crystal; space group; case; method; remark; result; experiment
D03 Fe3Ge; -; +3% biaxial strain parallel to (110), zero out-of-plane strain; MACE-MPA-0 (machine-learned potential); without LO-TO splitting; highest optical phonon frequency at Γ 230 cm⁻¹; -
rock-salt AlN; -; -; AFQMC; -; B_0 276 GPa; bulk modulus = 221 GPa (rock-salt, high-pressure phase, zero-pressure value, energy-dispersive XRD)
monoclinic Ge2SiTi3Zn6; C2/m, No. 12; -; PET-MAD-S 1.6 (machine-learned potential); -; formation enthalpy -0.34 eV atom⁻¹; -
monoclinic ordered Mg0.25Hg0.75S0.5Te0.5; Pm, No. 6; under biaxial strain of +0.8% in the (001) plane; DFT-r2SCAN; -; "maximum first-shell bond length around magnesium 2.426 angstrom; ε_⊥ (normal to the (001) plane) -0.931 %"; -
monoclinic InNi4Sb; C2/m, No. 12; -; r²SCAN+rVV10; -; theoretical E_g 0.00 eV; -
hexagonal Cd3Pt2Sr; P6/mmm, No. 191; -; DFT-PBEsol; -; formation enthalpy -0.44 eV atom⁻¹; -
NiGaGe; P4/nmm; -; DFT-PBEsol; -; "softest optical mode frequency at q = 0 (negative if unstable) 94.00 cm⁻¹; 300 K lattice-scattering resistivity in the basal plane 17.64 μΩ-cm; ρ_c (phonon-limited, 300 K) 20.17 μΩ-cm; electron-phonon coupling strength λ 0.445; electron mean free path at 300 K 6.439 nm"; -
monoclinic BaNbO8P2; C2/m, No. 12; +2.25% strain along [100], no Poisson relaxation; DFT-PBEsol; doubtful: a missing or small moment may come from starting with too little spin, or none; density of states within about 0.4 eV of the Fermi energy 0.519 states/eV per atom; -
monoclinic CaF6Ti; C2/m, No. 12; -; DFT-r2SCAN; without LO-TO splitting; highest optical phonon frequency at Γ 654 cm⁻¹; -
orthorhombic Al6HfRu3Ti2; Imm2, No. 44; -; DFT (LDA); -; alloy formation enthalpy from the F-43m parent compounds TiRuAl2 and HfRuAl2 1.545 meV/atom; -
tetragonal FeS4Ti4; I4/m, No. 87; -; DFT-PBEsol; -; mean atomic volume 15.1 Å³ per atom; -
cubic RhSbSe; P213, No. 198; under an applied pressure of 10 GPa; DFT-r2SCAN; -; mean atomic volume 18.8 Å³ per atom; -
tetragonal F4O2Rb2Te; I4/m, No. 87; -2.4% strain along [001], no Poisson relaxation; DFT-PBEsol; -; static dielectric constant κ 5.5; -
tetragonal CuIrZnZr; I-4m2, No. 119; in the ZrIrPtZn lattice; DFT-PBEsol; -; "density of states within about 0.2 eV of the Fermi energy 0.584 states/eV per atom; average v_F 3.111 10⁵ m/s; ħω_p (directional average) 3.153 eV; Drude ħω_p (ab-plane component) 3.252 eV; intraband plasma frequency ω_p (E ∥ c) 2.945 eV; direction-averaged resistivity scaling figure of merit (ρ_0λ) 17.19 10⁻¹⁶ Ω m²"; -
Mg2PAt; I-42d; -; LAK; -; theoretical E_g^dir 2.345 eV; -
hexagonal HScTe; P-6m2, No. 187; -; DFT-HSE06; -; B_0 83 GPa; -